Calculated properties

crystal; case; method; remark; result
AlN; Hf_Al, charge -1, spin 1, about Cs symmetry, nucleus: Al with 4 N at 1.81 to 1.90 Å, 3.24 Å from the atom with the most spin, mean of 2 alike; HSE06; "the ground state is unsure; the sign means little, as η is near 1"; "²⁷Al quadrupolar coupling constant 3.52 MHz; asymmetry of the EFG tensor 1"
theta-Al2O3; v_O–v_O complex, charge +1, spin 1/2, on the O site with 3 Al at a mean 1.83 Å and the O site with 3 Al at a mean 1.79 Å, about C1 symmetry, nucleus: Al with 5 O at 1.84 to 1.96 Å, 3.48 Å from the atom with the most spin; DD-PBE0 on HSE06 geometries; this charge is never the stable one; "²⁷Al quadrupolar coupling constant 8.64 MHz; spin density integrated over the atom's Voronoi cell 0.139 electrons"